Computed values

Compound	Space group	System	Method	Remark	Result	experiment
monoclinic ordered Mg0.5Zn0.5SiN2	P2_1, no. 4	+1.6% [100] uniaxial strain, lateral dimensions fixed	PBE+D3	-	average electron effective mass 0.35 m₀	-
CaCd2P2	P-3m1	at 6 GPa	GGA-PBEsol	doubtful	average electron effective mass 0.18 m₀	-
Li2SO4	Cmcm	-	r²SCAN+D3(BJ)	doubtful: it includes the strain energy of another functional's geometry	formation enthalpy -2.03 eV atom⁻¹	Li2SO4 (P21/c): formation enthalpy -334.2 kcal/mol (298 K)
Ta2NbSi6	C222	-3% biaxial strain in the (001) plane	GGA-PBEsol	-	DOS within ~0.2 eV of EF 0.418 states/eV per atom; strain energy Es 38.79 meV atom⁻¹; average in-plane stress (tensile positive) -14.63 GPa	-
monoclinic Bi2Mn2Fe2O9	P2_1/c, no. 14	-	r²SCAN	-	maximum atom-resolved spin moment 3.940 μB	-
monoclinic SnSi3CGe3	Cm, no. 8	-	PET-OMAD-S (machine-learned potential)	-	formation enthalpy 0.26 eV atom⁻¹	-
Fe2CoPt	Pmm2	+1.6% biaxial strain in the (001) plane	EAM (force field)	doubtful: it relaxed to a cell whose proportions differ from the given one's by over 8%	strain energy Es 3.674 meV atom⁻¹; average in-plane stress (tensile positive) 3.164 GPa	-
tetragonal CdSnO2	P4mm, no. 99	-	r²SCAN+rVV10	-	calculated energy band gap 0.70 eV	-
BeGeCTe	I212121	-	GGA-PBEsol	-	calculated energy band gap 0.00 eV	-
trigonal ordered Mg0.5Zn0.5Se	P3m1, no. 156	+2.4% equibiaxial strain in (0001), other strain components zero	HSE	-	calculated energy band gap 2.39 eV	-
orthorhombic lithium niobate (LiNbO3)	Pnma, no. 62	-	SevenNet-l3i5 (machine-learned potential)	-	energy difference ΔE with respect to the R3c phase 79.26 meV atom⁻¹	-
trigonal ordered MoSe1.5Te0.5	P3m1, no. 156	-	PBE+D3(BJ)	-	hole effective mass (harmonic mean over directions) 1.164 m₀	-
rhombohedral ordered AlAs0.5Sb0.5	R3m, no. 160	[0001]–[1-100] shear strain: +2.4%	SCAN	-	calculated direct band gap 0.800 eV	-
trigonal Mg3CdZn2O6	P3m1, no. 156	-	SevenNet-l3i5 (machine-learned potential)	-	formation enthalpy -1.94 eV atom⁻¹	-
trigonal ordered HgS0.25Se0.25Te0.5	P3m1, no. 156	-	PET-OMat-S (machine-learned potential)	-	GH 13.19 GPa; VRH Young's modulus 35.42 GPa; C11 55.46 GPa; C12 31.35 GPa; C13 24.93 GPa; C33 65.17 GPa	-
rhombohedral Y2Sc2InN5	R3m, no. 160	-	GGA-PBEsol	-	calculated direct band gap 1.132 eV	-